DFT results

With rVV10, we obtain for Sb replacing Se (Sb_Se) (site 3 of 3) in TaPtSSe₃ (P3m1) (1 in 12) a density of states within about 0.4 eV of the Fermi energy of 0.503 states/eV per atom. Calculations on the (001) surface of MgCo4Ge6 (I-42m) (4.3 Å film) with PBEsol+DMFT yield a largest lasting magnetic moment of any d shell in the paramagnetic regime of 0.300 Bohr magnetons, a maximum equal-time d-shell moment of 1.385 Bohr magnetons and a m*/m_band of 1.425. With PBEsol+DMFT, we obtain for Ni substituting for Cu in chalcopyrite CuAlSe2 (I-42d) (25% Ni) a largest lasting magnetic moment of any d shell in the paramagnetic regime of 0.954 Bohr magnetons and a maximum equal-time d-shell moment of 1.033 Bohr magnetons. With r²SCAN, we obtain for TaAlN₂ (P3m1) a density of states within about 0.2 eV of the Fermi energy of 0.524 states/eV per atom, a mean Fermi speed of 2.473 10⁵ m/s, a G_H of 76.60 GPa, a VRH Young's modulus of 205.0 GPa, a C11 of 312.4 GPa and a C12 of 81.47 GPa. With HSE06, we obtain for the (100) facet of BaAu₂SnSb (I4̄m2) (4.7 Å film) a work function φ of 3.54 eV. Calculations on BeCd₂SeTe₂ (Imm2) with HSE06 yield a calculated minimum direct band gap of 1.703 eV. With PBEsol, we obtain for a two-dimensional structure of Bi₄Sb₂S₂Te₇ (remark: doubtful) an electron affinity of 4.63 eV. With HSE06, we obtain for pyrite-type SiN₂ a calculated bandgap energy of 6.89 eV. Calculations on the (101) facet of Sc₃NiZn₂ (P4/mmm) (12.3 Å film) with r²SCAN yield a work function φ of 3.21 eV. With r²SCAN, we obtain for Pt substituting for Pd in Mg5Pd (P31m) (1 in 12) a density of states within about 0.4 eV of the Fermi energy of 0.364 states/eV per atom. Calculations on the (100) facet of CdHg₄Te₅ (Imm2) (9.2 Å film) with HSE06 yield an electron affinity of 4.00 eV. As measured, undoped MgTiO3 (R-3) has a band gap of 3.7 eV (298 K). With PBEsol0, we obtain for Lu substituting for Ti in geikielite (MgTiO3) (R-3) (1 in 8) a calculated maximum bandgap in the neighbourhood of the Fermi energy of 4.839 eV, a calculated energy gap between occupied and unoccupied states of 0.000 eV, a net spin magnetisation per cell of 1 Bohr magnetons and a largest local magnetic moment (spin contribution) of 0.142 Bohr magnetons. When undoped Al2O3 (hR10, R-3c) is measured, the band gap is 8.7 eV (ceramic, >99% purity). Calculations on Cu replacing Al (Cu_Al) in sapphire (Al₂O₃) (1 in 16) with PBEsol yield a calculated maximum bandgap in the neighbourhood of the Fermi energy of 4.487 eV and a calculated energy gap between occupied and unoccupied states of 0.884 eV. With PBEsol, we obtain for the (110) facet of FePd₂Cu (P4/mmm) (3.8 Å film) a work function φ of 4.92 eV. With r²SCAN, we obtain for Sc₂Rh₆B (Fm3̄m) a lattice parameter a of 7.965 Å. Calculations on KFeMo₂O₈ (P3̄m1) with HSE06 (remark: doubtful: two programs disagree under PBEsol) yield a calculated bandgap energy of 3.64 eV. Calculations on Zr₂Ta₃Ge₄ (P2₁/c) with optB86b-vdW (remark: doubtful: it includes the strain energy of another functional's geometry) yield a heat of formation of -0.62 eV/atom. Calculations on the (100) surface of MgSbSe2I (C2/m) (13.2 Å film) with HSE06 yield a surface energy σ of 0.14 J m⁻². With PBEsol, we obtain for the (100) facet of Sc₅HfN₄ (C2/m) (13.4 Å film) a work function φ of 2.76 eV. Calculations on the (010) facet of Ba₂GeO₂S₂ (P2₁/m) (12.2 Å film) with MACE-MPA-0+D3(BJ) (machine-learned potential) yield a surface energy σ of 0.64 J m⁻². Calculations on Co substituting for Li (8-fold site) in Li9NS3 (Pm-3m) (1 in 36) with HSE06 yield a calculated maximum bandgap in the neighbourhood of the Fermi energy of 2.166 eV, a calculated energy gap between occupied and unoccupied states of 2.166 eV, a net spin magnetisation per cell of 2 Bohr magnetons and a largest local magnetic moment (spin contribution) of 1.892 Bohr magnetons. With PBEsol, we obtain for Sc₂Au₃Ag (P4mm) (remark: without LO-TO splitting) a highest optical phonon frequency at Γ of 239 cm^-1. Calculations on K₃ScH₅F (P1) with LDA (remark: doubtful: it includes the strain energy of another functional's geometry) yield a heat of formation of -0.99 eV/atom. Calculations on Rh replacing Ti (Rh_Ti) (8-fold site) in Ti₅Sn₃ (P6₃/mcm) (1 in 20) with r²SCAN yield a density of states within about 0.4 eV of the Fermi energy of 0.873 states/eV per atom. With LDA, we obtain for the (100) facet of Pb₂HgS₃ (C2/m) (12.0 Å film) a calculated minimum direct band gap of 1.032 eV. Calculations on Y₂CoIr₂Rh (C2/m) with PBEsol yield an average bond length from Ir to its 6 closest atoms of 2.617 Å and an average bond length from Co to its 6 closest atoms of 2.560 Å. Calculations on the (112̄0) facet of MnFePdNi (P3m1) (5.1 Å film) with PBEsol yield a work function φ of 4.27 eV. Calculations on Ge₂As₂Te₅ (P3̄m1) with HSE06 yield a calculated maximum bandgap in the neighbourhood of the Fermi energy of 0.512 eV and a calculated energy gap between occupied and unoccupied states of 0.512 eV. Calculations on a neutral vacant I site (Va_I) in a sheet of CuI (36-atom cell) with HISS yield a calculated maximum bandgap in the neighbourhood of the Fermi energy of 1.614 eV, a calculated energy gap between occupied and unoccupied states of 0.931 eV, a net spin magnetisation per cell of 1 Bohr magnetons and a largest local magnetic moment (spin contribution) of 0.161 Bohr magnetons. Calculations on the (100) facet of AuAsO₄ (I4̄) (9.0 Å film) with HSE06 yield a calculated bandgap energy of 3.38 eV. Calculations on TiCl₃ (C2/c) with HSE06+D3(BJ) yield a largest local magnetic moment (spin contribution) of 0.853 Bohr magnetons. With optB88-vdW, we obtain for the (110) facet of B20 PdAl (3.4 Å film) a work function φ of 4.40 eV.